First-principles data

compound	symmetry	system	theory	remark	result	lab value
rhombohedral TiGeO₃	R3m	-	TASK	-	calculated smallest vertical gap minus fundamental gap at the TASK level 0.20 eV	-
monoclinic Ti(TeO₃)₂	P2₁/c	-	r2SCAN+rVV10	-	cell volume per atom 16 A^3/atom	-
rhombohedral IrGaSi₆	R3̄	-	HSE06	-	calculated band gap E_g 0.9 eV	-
tetragonal GeSi₆Se₁₂S₂	I4̄	gap: HSE06, wavelength: 190, period: 100, width: 30, height: 150	Meep, on r2SCAN with the gap of HSE06	-	wire-grid polarisation extinction ratio for 190 nm light 42.2 dB; TM transmittance of the wire-grid polarizer at 190 nm 26 %	-
orthorhombic Ti₃W₂O₁₂(100) surface	Pbcn	-	r²SCAN	-	surface formation energy 0.7 J m-2	-
orthorhombic AgTiO(AsO₄)	Pna2₁	-	r2SCAN+rVV10	-	bulk modulus B 67 GPa	-
cubic Lu₃Ga₂Al₃O₁₂	Ia3̄d	-	r²SCAN	-	modulus of rigidity (G) 103 GPa; Young's modulus 261 GPa	-
Zn3AsI3	Pmm2	(010) surface, another cut	r2SCAN+rVV10	may be polar	surface formation energy 0.6 J m-2	-
Zr3Al2	P4/mbm	-	r²SCAN	-	mass density 5.30 g cm⁻³; cohesive energy (E_coh) 5.29 eV atom⁻¹; DOS at E_F 0.971 per eV per atom	Zr3Al2 (P42/mnm): density = 5.34 g/cm³ (X-ray density)
monoclinic Sm₂GeO₅	P2₁/c	-	HSE06	4f levels left out	calculated direct gap E_g^dir 5.66 eV	-
cubic Li₂AuSn	F4̄3m	-	r2SCAN, for the best-conducting or the mean polarisation	-	ħω_p of the lowest plasmon (most conductive polarisation or polarisation average) 2.27 eV	-
LiInTe2	Pmc21	-	HSE06, on the structure from r2SCAN+rVV10, of the electrons alone, at long wavelengths	-	n_HSE06 2.489; optical birefringence from the HSE06 hybrid functional 0.118	-
rhombohedral MgAl₃NOF₁₂	R3m	-	r2SCAN+rVV10	-	enthalpy of formation -3.3 eV atom⁻¹	-
triclinic La₃Mo₄O₁₂	P1	-	r2SCAN+U	-	cell volume per atom 14 A^3/atom	-
monoclinic SiO₂ (silica)	C2	(203̄)-oriented surface	r²SCAN	-	surface formation energy 1.7 J m-2	SiO2 (phase not stated): mean surface energy = 0.287 J/m²
BaCu2GeSe4	P3121	-	phonons at Γ and the response to a field (r2SCAN+rVV10)	-	low-frequency dielectric constant used as input to AMSET 11.8; ħω_po 19 meV	-